Q: What does HSE06 give for Sc on Si's site in α-quartz SiO2 [P3221] (charge 0, spin 1/2, about C1 symmetry, nucleus: O with 1 Si at 1.67 Å and 1 Sc at 2.11 Å, with the most spin) (remark: HSE06, which gave the structure, may spread the hole too far)?
A: The spin-up minus spin-down p occupation in the atom's PAW sphere is 0.652 electrons.

Q: What does HSE06 give for interstitial Co in monoclinic HfO2 [P21/c] (charge 0, spin 1/2, about C1 symmetry, nucleus: O with 1 Co at 1.98 Å and 4 Hf at 2.17 to 2.32 Å, 1.98 Å from the atom with the most spin)?
A: The spin-up minus spin-down p occupation in the atom's PAW sphere is -0.003 electrons.

Q: What does HSE06 give for La on Hf's site in HfZrO4 [Pc] (polar orthorhombic phase, Hf and Zr in alternate (001) planes, charge +2, spin 3/2, about C1 symmetry, nucleus: O with 2 Zr at 2.09 to 2.12 Å, 1 O at 2.25 Å and 1 La at 2.43 Å, 4.38 Å from the atom with the most spin) (remark: a lower, rearranged state exists; the defect's images may have set the spin's place)?
A: The spin-up minus spin-down p occupation in the atom's PAW sphere is 0.371 electrons.

Task: estimate the HSE06 result for Va_O-Va_O in Si2N2O [Cmc2_1, No. 36] (charge +1, spin 1/2, about Cs symmetry, nucleus: N with 3 Si at 1.69 to 1.75 Å, 1.69 Å from the atom with the most spin, mean of 2 alike) (remark: this charge is never the stable one).
Answer: spin-up minus spin-down p occupation in the atom's PAW sphere 0.035 electrons

Q: What does HSE06 give for the point defect Pt_Si in beta-Si3N4 (charge +1, spin 1/2, about Cs symmetry, nucleus: N with 2 Si at 1.74 Å and 1 Pt at 1.84 Å, 1.84 Å from the atom with the most spin)?
A: The spin-up minus spin-down p occupation in the atom's PAW sphere is 0.060 electrons.

Task: estimate the HSE06 result for Sn_Ga-F_i in InGaZnO4 [P2/m, No. 10] (Ga and Zn ordered in rows, charge +1, spin 1/2, about Cs symmetry, nucleus: O with 2 Ga at 1.81 to 2.01 Å, with the most spin).
Answer: spin-up minus spin-down p occupation in the atom's PAW sphere 0.464 electrons

Q: What does HSE06 give for O_i-O_i in sapphire (Al2O3) (charge +1, spin 1/2, about C1 symmetry, nucleus: O with 1 O at 1.39 Å and 2 Al at 1.80 to 1.83 Å, part of the defect, 2.14 Å from the atom with the most spin)?
A: The spin-up minus spin-down p occupation in the atom's PAW sphere is 0.049 electrons.

Task: estimate the HSE06 result for Al_Ga-O_i in monoclinic Ga2O3 (charge -1, spin 1/2, on the Ga site with 6 O at a mean 2.00 Å, about C1 symmetry, nucleus: O with 3 Ga at 1.87 to 1.93 Å and 1 O at 2.13 Å, 2.13 Å from the atom with the most spin) (remark: this charge is never the stable one).
Answer: spin-up minus spin-down p occupation in the atom's PAW sphere 0.145 electrons

Task: estimate the HSE06 result for the point defect N_O in anatase TiO2 (charge 0, spin 1/2, about C2v symmetry, nucleus: O with 3 Ti at 1.93 to 1.99 Å, 2.75 Å from the atom with the most spin, mean of 4 alike) (remark: this charge is never the stable one).
Answer: spin-up minus spin-down p occupation in the atom's PAW sphere 0.029 electrons